DFT results

HSE06 predicts that As substituting for Si at the Σ5 (310)[001] symmetric tilt grain boundary in diamond-cubic Si (charge +1, GB area of 0.94 nm² per solute atom) (remark: not checked against measurements; no finite-size charge correction) has a solute segregation energy to the lowest-energy site from a substitutional site in bulk Si (negative if bound) of -0.13 eV.